{"compound": "YAg5", "space_group": "C2/m", "method": "SevenNet-0 (machine-learned potential)", "ΔHf [eV/atom]": -0.14}
{"compound": "CrCo2Ir2ZnGa2", "space_group": "P4mm", "method": "MACE-MPA-0 (machine-learned potential)", "ΔHf [eV/atom]": -0.22}
{"compound": "Ba4SnCl10", "space_group": "I4/m", "method": "r²SCAN", "ΔHf [eV/atom]": -2.55}
{"compound": "BaCoF6", "space_group": "R-3m", "method": "r²SCAN", "ΔHf [eV/atom]": -2.81}
{"compound": "Mg4Hf4Cu3AgIn4", "space_group": "P-43m", "method": "rMS-RPBEl", "remark": "doubtful: it includes the strain energy of another functional's geometry", "ΔHf [eV/atom]": -0.07}
{"compound": "MgGa", "space_group": "C2/m", "method": "r²SCAN", "ΔHf [eV/atom]": -0.10, "lab value": "MgGa (I41/a): formation enthalpy = -26 kJ/mol (referred to solid Mg and solid Ga)"}
{"compound": "Sr3PbH2", "space_group": "Cmcm", "method": "rev-vdW-DF2", "remark": "doubtful: it includes the strain energy of another functional's geometry", "ΔHf [eV/atom]": -0.60}
{"compound": "Pb5SnSe6", "space_group": "P-3m1", "method": "PET-OMAD-S (machine-learned potential)", "ΔHf [eV/atom]": -0.51}
{"compound": "Sc2Cu2Al", "space_group": "Immm", "method": "GGA-PBEsol", "ΔHf [eV/atom]": -0.36}
{"compound": "Cd4SeSPo2", "space_group": "Aem2", "method": "PET-MAD-S 1.6 (machine-learned potential)", "ΔHf [eV/atom]": -0.56}
{"compound": "Y4CoRh5Sn4", "space_group": "Pm", "method": "HSE", "remark": "doubtful: it includes the strain energy of another functional's geometry", "ΔHf [eV/atom]": -0.89}
{"compound": "Ti4C2TeSe", "space_group": "P-6m2", "method": "RPA@r2SCAN", "ΔHf [eV/atom]": -1.00}
{"compound": "Nb2Co5NiAl4", "space_group": "I4/mmm", "method": "r²SCAN", "ΔHf [eV/atom]": -0.39}
{"compound": "CuInSn2O6", "space_group": "R3", "method": "r²SCAN", "ΔHf [eV/atom]": -1.58}
{"compound": "Zn2InSb2", "space_group": "Fmm2", "method": "GGA-PBEsol", "ΔHf [eV/atom]": 0.06}
{"compound": "BaVMnP2", "space_group": "C2", "method": "MACE-MPA-0 (machine-learned potential)", "ΔHf [eV/atom]": -0.80}